| Compound | Space group | Case | Theory | Remark | Result | experiment |
|---|---|---|---|---|---|---|
| Hf6Zr2N | Fm-3m | (111) surface, 15.4 Å thick layer | HSE06 hybrid DFT | - | density of states within about 0.2 eV of the Fermi energy 0.856 states/eV per atom | - |
| Au4AgZn2Al | R-3m | neutral Al-on-Ag antisite, 32-atom cell | GGA-PBEsol | - | density of states within about 0.4 eV of the Fermi energy 0.259 states/eV per atom | - |
| Sc2PdAg | P4/mmm | - | r2SCAN+D3(BJ)-ATM | - | density of states within about 0.4 eV of the Fermi energy 0.732 states/eV per atom | - |
| ScInGa2O6 | Cm | neutral Ga vacancy defect (4-fold site), 30-atom cell, chemical potentials of the pure elements | GAM | doubtful: it includes the strain energy of another functional's geometry | ΔE_f 8.69 eV | - |
| HfTi3P2 | I4mm | (100) surface, 7.2 Å thick layer | SCAN+rVV10 | - | calculated electronic band gap 0.00 eV | - |
| TiCu2Al4 | R3m | Zr on the Ti site, site fraction 1/4 | r2SCAN meta-GGA | - | lattice parameter a 2.835 angstrom; unit-cell edge length c 45.39 angstrom; doped-site bond distance d_avg, averaged over the 12 nearest neighbours 2.870 angstrom; volumetric strain based on volume per atom 1.783 % | - |
| YAuSi | P-62m | - | DFT-LDA | doubtful: it includes the strain energy of another functional's geometry | E_f -0.89 eV/atom | - |
| In8P5As3 | Cm | Pb on the In site (site 5 of 6), site fraction 1/16 | r2SCAN meta-GGA | - | lattice parameter a 12.02 angstrom; b 8.499 angstrom; unit-cell edge length c 10.41 angstrom; doped-site bond distance d_avg, averaged over the 4 nearest neighbours 2.757 angstrom; volumetric strain based on volume per atom 1.520 % | - |
| Sc4AsTe3 | I4/mmm | (100) surface, 11.4 Å film | r2SCAN meta-GGA | - | γ_surf 0.39 J/m^2 | - |
| Ru5Ir6Co | Immm | (001) surface, 17.0 Å thick layer | r2SCAN meta-GGA | - | total magnetic moment per atom 0.30 μB/atom | - |
| Sc2InN3 | Pmmm | neutral Sc vacancy (site 2 of 3), 48-atom cell, from the pure elements | GGA-PBEsol | - | ΔE_f 9.09 eV | - |
| ilmenite-type ZnSiO3 | R-3 | - | OFR2 | - | calculated max. energy gap near E_F 4.002 eV; calculated energy gap between occupied and unoccupied states 4.002 eV | - |
| Cu2Cr3AsS8 | R-3m | - | HISS | - | maximum local spin moment 2.878 μB | - |
| CeRu2CP | Cmcm | - | GGA-PBEsol | - | V/N 14.6 Å3/atom | - |
| AgCuO2 | P6_3/mmc | neutral H in an interstitial position, 32-atom cell, chemical potentials of the pure elements | SevenNet-0 (machine-learned potential) | - | ΔE_f -0.91 eV | - |
| SrCuZnGe2 | P4/nmm | (100) surface, 4.3 Å thick layer | HSE06 hybrid DFT | doubtful: it includes the strain energy of another functional's geometry | γ_surf 0.77 J/m^2 | - |
| RuNi4Al5 | C2/m | (100) surface, 11.8 Å film | TM | doubtful: it includes the strain energy of another functional's geometry | γ_surf 2.42 J/m^2 | - |
| cubic TiS2 | - | - | HSE06 hybrid DFT | - | E_f -1.45 eV/atom | TiS2 (α, P-3m1): formation enthalpy = -97.3 kcal/mol (298 K) |
| La3CoAl3Si2 | P-62m | - | r2SCAN meta-GGA | - | density of states within about 0.2 eV of the Fermi energy 0.365 states/eV per atom | - |
| WCrB2 | I41md | (110) surface, 4.3 Å film | HISS | - | calculated electronic band gap 0.00 eV | - |
| Ru3Ir | P-6m2 | - | r2SCAN+SOC | doubtful: it includes the strain energy of another functional's geometry | E_f -0.03 eV/atom | - |
| RuAl8 | I4/mmm | - | HSE06 hybrid DFT | doubtful: it includes the strain energy of another functional's geometry | E_f -0.20 eV/atom | - |
| SnTe | Pnma | sheet, 2 layers | r2SCAN meta-GGA | - | electron affinity 3.51 eV | SnTe (cubic, Fm-3m): electron affinity = 4.5 eV (298 K) |
| Au5Cu3 | P4/mmm | (110) surface, 10.0 Å thick layer | EAM (force field) | - | γ_surf 1.24 J/m^2 | - |
| Na3PS4 | Pmn21 | - | r2SCAN meta-GGA | - | E_f -1.02 eV/atom | - |
| NbMoRuC | P-6m2 | - | r2SCAN meta-GGA | - | lattice parameter a 3.025 angstrom; unit-cell edge length c 13.44 angstrom | - |
| Zr2Cr3Si | P6_3/mmc | Mn on the Cr site, site fraction 1/18 | HSE12s | - | density of states within about 0.4 eV of the Fermi energy 0.658 states/eV per atom | - |
| In4GaAlN6 | P3 | neutral In vacancy defect (site 1 of 2), supercell size: 36 atoms | r2SCAN meta-GGA | - | average displacement of first-nearest-neighbor atoms away from the defect site 0.104 angstrom; displacement d_max of the most displaced host atom 0.253 angstrom | - |
| In4AlP2As3 | Cm | - | GGA-PBEsol | - | effective mass of electrons 0.03 m0 | - |
| LuNiAl2 | Cmcm | (001) surface, 16.9 Å thick layer | r2SCAN+rVV10 | - | density of states within about 0.2 eV of the Fermi energy 0.483 states/eV per atom | - |
| CsCl-type YbPd | - | neutral Yb vacancy defect, supercell size: 32 atoms | r2SCAN meta-GGA | - | average displacement of first-nearest-neighbor atoms away from the defect site 0.142 angstrom; displacement d_max of the most displaced host atom 0.233 angstrom | - |
| VTa2NbC4 | I-4m2 | neutral vanadium-on-Ta antisite defect (site 1 of 2), supercell size: 32 atoms | GGA-PBEsol | - | density of states within about 0.4 eV of the Fermi energy 0.429 states/eV per atom | - |